Calculations on a SiCl3F surface species on C54-TiSi2(131) with Si and Ti in the outermost layer (axis lengths a < b < c) with rev-vdW-DF2 yield a nearest-neighbour Cl_ads–Ti_surf distance of 2.71 Å, a F–Si bond length in the adsorbate of 1.59 Å and a longest Si-Cl bond length in the adsorbate of 2.07 Å.